Simulation summary

amorphous InGaZnO_x (In/Ga/Zn molar ratio 1/3/2), O atom (bonded to 2 Ga and 1 Zn; 2.63 Å from the defect) at an O vacancy holding one H (charge -1; as H on metal; the missing O was bonded to 1 In, 1 Ga and 1 Zn; nearest metals Zn at 1.5 Å, Ga at 1.6 Å, In at 2.4 Å, Ga at 3.1 Å and Zn at 3.3 Å) by LAK on r2SCAN geometries (remark: such values missed their lab check; a learned potential made the glass; the structure isn't a minimum in HSE06; metals trap two of the electrons, and in HSE06 such forms are almost never as stable as charge +1) => ¹⁷O QCC (C_Q) 3.98 MHz
the reaction CH2C* + O* → CHC* + OH* on Rh(111) by RPBE//rev-vdW-DF2 (remark: not checked against measurements) => reaction energy for separately adsorbed reactants and products 0.79 eV
second intermediate in the aqueous cleavage of the Si-Ge bond of Si(GeH3)(OH)2-GeH3 (a cluster model of SiGe) by HF with acetic acid, 3 further explicit waters, etchant at 1 mol/L, its parts already together, associative path; at this point: with the bond broken and a new group on the center by ωB97M-V/SMD//B3LYP-D4 => q_IAO(central Si) 1.61 e, q_IAO(leaving Ge) -0.32 e, Wiberg index of the Si–F bond just formed 0.61
the gas-phase dissociative ionization e⁻ + Te(NHMe)2 → Te(NHMe)⁺ + NHMe + 2 e⁻ by ωB97M-V//ωB97X-D3(BJ) (remark: not checked against measurements; a ground state's spin is unsure; spin-contaminated) => thermodynamic energy threshold E_thr at 0 K 9.78 eV
AlN(0001) with 3/4 ML of F (1 ML = one per top-layer Al atom), Cl atom (in AlCl2; bonded to Al, and to Al of the surface) of reacted AlCl3 (split into AlCl2 (on Al and F) and Cl (on Al)), surface coverage 1.00 nm⁻² by r2SCAN ΔSCF on r2SCAN+rVV10 geometries (remark: its lab check passed, but had no case like this; the slab has an unscreened polarization field; the slab's own field lowers the top's lines by roughly 0.55 eV against the substrate's; other products may be lower) => Cl 2p3/2 binding energy (referenced to the vacuum level of the adsorbate-free surface, calibrated to one measured line) 206.35 eV
Fe(PF₃)₃⁻(g) → Fe(PF₃)₂⁻(g) + PF₃(g) by ωB97M-V//ωB97X-D3(BJ) (remark: not checked against measurements; a ground state's spin is unsure) => dissociation energy D_0 1.89 eV
zinc-blende ZnSe, magnesium-on-zinc substitution, electrically neutral by HSE06 hybrid DFT => separation between the magnesium atom and each of its 4 nearest selenium atoms 2.54 Å, force constant k of the Mg–Se stretch (4 nearest Se atoms) 4.2 eV/Å²
gas-phase dissociation BCl3(thf) → BCl2(thf) + Cl, thf: tetrahydrofuran by r2SCAN-D4//ωB97X-D3(BJ) (remark: not checked against measurements) => dissociation energy at 0 K 4.81 eV
amorphous In-Ga-Zn oxide (In:Ga:Zn = 2:1:1), O atom (neighbours Zn at 1.92 Å (which has 4 O), In at 2.06 Å (6 O), In at 2.13 Å (6 O), In at 2.23 Å (5 O); 3.37 Å from the defect) at an O vacancy holding one H (charge -1; as H on metal; the missing O was bonded to 1 In and 2 Ga; nearest metals Ga at 1.9 Å, In at 2.0 Å, Ga at 2.7 Å, Zn at 3.1 Å and Zn at 3.3 Å) by LAK ΔSCF on r2SCAN geometries (remark: not checked against measurements; a learned potential made the glass; it may ionize in a larger cell; metals trap two of the electrons, and in HSE06 such forms are almost never as stable as charge +1; without the cell's charged background, about 0.2 eV higher per unit of positive charge) => ΔE_B(O 1s) with respect to the pristine-film O average 0.07 eV
the Si vacancy on Si/Ta-terminated CuAl2-type Ta2Si(110), ideal cut, lowest-energy termination by PBEsol + transition-state theory with r2SCAN vibrations (remark: the same calculation in r2SCAN missed its lab check on pure metals' adatoms; its lowest form is Ta vacancy plus Ta on Si's site; this ideal face wouldn't be stable in equilibrium) => log10 of the defect diffusion coefficient in cm²/s at 300 °C perpendicular to [001] -18.8, base-10 logarithm of the surface mass-transport coefficient δD in cm³ s⁻¹ across [001] at 100 °C, stoichiometric material -53.5, base-10 logarithm of the surface mass-transport coefficient δD in cm³ s⁻¹ across [001] at 300 °C, stoichiometric material -37.8, base-10 logarithm of the surface mass-transport coefficient δD in cm³ s⁻¹ across [001] at 400 °C, stoichiometric material -33.4
the gas-phase dissociative electron attachment e⁻ + CoO2 → CoO + O⁻ by ωB97M-V//ωB97X-D3(BJ) (remark: not checked against measurements; a ground state's spin is unsure; spin-contaminated) => thermodynamic energy threshold E_thr at 0 K 1.85 eV
fluorinated bixbyite In₂O₃(111) with 3.4 F/nm², reaction In* + 3 F* + CH3OH(g) → In vacancy + InF2(OCH3)(g) + HF(g) at a top In atom (originally bonded to 3 O and 3 F), lateral cell area of 1.78 nm² by r2SCAN+rVV10 (remark: this method missed its lab check on which materials etch) => overall ΔE per removed atom 6.94 eV
polar orthorhombic (Pca21) Hf0.5Zr0.5O2 with Sc on 6.25% of the cation sites and compensating vacancies on 1.56% of the O sites, (001) film at 0% biaxial strain, one quasi-random Hf15Zr15Sc2O63 cell, lowest unconstrained path found for polarization reversal in 32 formula units by r2SCAN+rVV10 => V_TS per cation 33.58 Å3, computed band gap (at the transition state) 4.11 eV
gas-phase reaction between WO₂Cl₂ and NH₃ yielding the addition product WO(NH₂)(OH)Cl₂ by ωB97X-D3(BJ) => hydrogen–nitrogen distance across the broken bond in the product 3.56 Å, Mayer bond order of the broken H-N bond in the product 0.00, product W-N bond length (bond formed by the reaction) 1.92 Å, MBO(W–N) for the new bond in the product 1.32, product H-O bond length (bond formed by the reaction) 0.97 Å, MBO(H–O) for the new bond in the product 0.94
a-In-Zn-O (cation ratio In:Zn = 1:5), O atom (bonded to 4 Zn; 2.82 Å from the defect) at interstitial H (charge -1; as a hydroxyl; nearest metals Zn at 2.4 Å, Zn at 2.5 Å, Zn at 2.5 Å, Zn at 2.5 Å and Zn at 2.6 Å) by r2SCAN meta-GGA (remark: such values missed their lab check; a learned potential made the glass; it may ionize in a larger cell; metals trap two of the electrons, and in HSE06 such forms are almost never as stable as charge +1; the sign means little, as η is near 1) => ¹⁷O QCC (C_Q) 2.41 MHz, η (EFG) 0.90
α-cristobalite SiO2(101) with 4.9 single silanols per nm², C atom (in a molecule with no bond to the surface; bonded to 3 H and Si; one of 3 alike) of intact adsorbed SiMe3(NMe2), coverage 0.61 per nm² by r2SCAN on r2SCAN+rVV10 geometries => ground-state Bader charge of C -0.78 e, Bader charge on C in the core-hole state, including the charge of the hole -1.42 e, increase in the adsorbate's Bader electron population with the core hole (an overestimate of the charge transfer) 0.04, spread of the C 1s initial-state shifts across like atoms (highest minus lowest) 0.16 eV
H_i in amorphous InGaZnO₄, N = 168 atoms, sample 1 by HSE06 (relaxed in HSE06) (remark: a learned potential made the glass; the activation energy is too high, to judge by measurements; the highest saddle's energy is only estimated) => E_m (long-range, from the deepest site), q = +1 1.44 eV
gas-phase dissociation SiF2(NEtMe) → SiF(NEtMe) + F by CCSD(T)//ωB97X-D3(BJ) (remark: not checked against measurements) => dissociation energy at 0 K 4.46 eV
reaction Ti(NH₂)F₄* + H* → Ti(NH₂)F₃* + HF* on the N/Ti-terminated TiN(100) surface by r2SCAN+rVV10//rev-vdW-DF2 (remark: the same calculation in rev-vdW-DF2 missed its lab check; a reactant or product has no intact minimum) => barrier height from the separately adsorbed reactants 1.96 eV
decomposition of surface-bound SiC into carbon and Si adatoms on Ru(101̄5) by r2SCAN+rVV10//rev-vdW-DF2 (remark: not checked against measurements) => reaction energy for separately adsorbed reactants and products -1.10 eV
N occupying the oxygen site in amorphous 3:1:2 In-Ga-Zn oxide, averaged over sites by DD-PBE0 (remark: a learned potential made the glass; not checked against measurements, and a related check on crystals missed) => (+/-) level's depth below the conduction band minimum 0.89 eV, (+/-) level relative to the valence band maximum 2.07 eV
polar orthorhombic (Pca21) ZrO₂ with Ga on 6.25% of the cation sites and compensating vacancies on 1.56% of the O sites, biaxially strained (+2%) (001) film, one Zr₃₀Ga₂O₆₃ special quasi-random supercell, monodomain state, direction 1 the long axis and direction 3 the polar axis, with P measured from fluorite by r2SCAN+rVV10 (remark: not checked against measurements) => piezoelectric coefficient e33 -1.81 C/m², piezoelectric coefficient e31 -2.31 C/m², piezoelectric coefficient e32 -1.92 C/m², piezoelectric coefficient e15 -0.42 C/m², piezoelectric coefficient e24 0.84 C/m²
gallium nitride (GaN) (#186), In on Ga's site at the I1 stacking fault on (0001), net charge 0 e by r2SCAN meta-GGA => net atomic charge of In from Bader analysis, site nearest the fault plane 1.58 e, nearest-neighbor distance of In on the site nearest the fault plane 2.106 Å, QTAIM charge of In at a site remote from the fault 1.58 e, shortest interatomic distance to In at a site far from the fault 2.106 Å, relaxation volume Ω_rel in the bulk-like region distant from the fault 7.5 Å3
one antimony atom on a suspended hexagonal BN single layer with one nitrogen monovacancy, where the adatom comes to rest from above, 2D periodic sheet model with 71 atoms by r2SCAN+rVV10 => highest occupied molecular orbital (HOMO) energy with respect to the vacuum on the atom's side of the sheet -5.73 eV, E_LUMO vs. vacuum level on the side with the atom -2.04 eV
a-Si₃N₄ slab terminated by NH₂ (4.3 nm⁻²) and NH (4.3 nm⁻²), octylphosphonic acid adsorbed, lateral cell area: 2.33 nm² by r2SCAN+rVV10 (remark: not checked against measurements; one patch of a glass that a learned potential made; the slab has a lower form) => adsorption energy of the intact molecule, negative when bound -1.89 eV
the gas-phase oxygen transfer WO2Cl2 + CO → WOCl2 + CO2 by r2SCAN-D4//ωB97X-D3(BJ) (remark: the same calculation in ωB97M-V missed its lab check on transition metals' reaction enthalpies; strong spin-orbit coupling is left out) => ΔH_rxn at 298 K 120.2 kJ mol⁻¹
4H-silicon carbide, pair made of a hydrogen interstitial defect and a nitrogen interstitial defect, 4H stacking, Q = +1 e, electron spin 1/2, symmetry ≈ Cs by DD-PBE0 on HSE06 geometries => summed spin population Σρ(C) 0.39 electrons, summed spin population Σρ(H) 0.01 electrons, summed spin population Σρ(N) 0.44 electrons, summed spin population Σρ(Si) 0.16 electrons
slab of Si(110) whose top-layer atoms are each capped with one H, etch step (*Si)SiH3 + H(g) → *Si• + SiH4(g) (H• breaking the last Si-Si back bond; once the site has reacted with 2 H2), periodic slab with a lateral area of 1.25 nm² by rev-vdW-DF2//r2SCAN+rVV10 (remark: r2SCAN+rVV10 missed its lab check on barriers; no saddle was found; semilocal DFT tends to lower or remove radicals' barriers) => largest forward energy span between any two states of the reaction profile, including desorption 0.25 eV
H-terminated Si₀.₇₅Ge₀.₂₅(001)-(2×1) apart from the reaction site, pseudomorphically strained to Si (−1.0%), reaction Ge2H6(g) → GeH3* + GeH3* (dissociative adsorption; GeH3 goes to the Ge atom and GeH3 to the Si atom) at the two atoms of one dimer (bare Si and bare Ge), 2.36 nm² slab cell by transition-state theory on ωB97M-V//r2SCAN+rVV10 (remark: r2SCAN+rVV10 missed its lab check on barriers; one random arrangement of the alloy) => log10(rate/s⁻¹) per free site from the gas at 1 Torr, 400 °C -0.9, log10(rate/s⁻¹) per free site from the gas at 1 Torr, 600 °C -0.3, log10(rate/s⁻¹) per free site from the gas at 1 Torr, 800 °C 0.2, log10(rate/s⁻¹) per free site from the gas at 1 Torr, 1000 °C 0.5, log10 of the rate coefficient in s⁻¹ for crossing the barrier out of the adsorbed state at 400 °C 5.4, log10 of the rate coefficient in s⁻¹ for crossing the barrier out of the adsorbed state at 600 °C 7.1
the gas-phase dissociation Mn(OAc) → Mn + OAc by B2GP-PLYP-D3(BJ)//ωB97X-D3(BJ) (remark: not checked against measurements) => dissociation energy at 0 K 3.63 eV
free-standing (111) slab of polar orthorhombic (Pca21) HfO₂ with 2 cation layers, c is the polar axis, no adsorbates, in-plane lattice allowed to relax, areas and surface polarity labels refer to the as-cut slab by HSE06 on r2SCAN+rVV10 geometries (remark: not checked against measurements; the film left that phase as it relaxed, and what it became depends on the search) => slab energy in excess of the bulk crystal divided by the total area of both surfaces 0.850 J m-2, excess energy over the monoclinic bulk crystal (space group P21/c) 668.4 meV per cation, vacuum level offset ΔE_vac (positive polar face minus negative polar face) 0.00 eV
clean Cu(111) + 4.6 Br/nm², recoil ejection of Br from the surface, Br bonded to 3 Cu atoms of the slab and 0.01 Å lower than the highest atom, initial velocity along the outward normal, 0.66 nm² supercell, T = 0 K by r2SCAN+rVV10 on r2SCAN geometries (remark: the same calculation in r2SCAN missed its lab check on differences between elements' cohesive energies) => unrelaxed removal energy of neutral Br (all atoms fixed) 3.46 eV